Calculated properties

crystal  symmetry  theory  result
IrZr2P  P2_1/m, #11  DFT (r2SCAN)  C46 1.3 GPa
Ti3MgLa2Ba2O12  P-3, #147  DFT (r2SCAN)  effective hole mass parallel to the ab plane 3.8 m_0; hole effective mass along the c axis 7.5 m_0